First-principles data

Zr₂TaS₅Te in Cm, -1% biaxial strain parallel to (001)
functional: HSE06+D3(BJ)
average volume per atom: 21.2 Å³/atom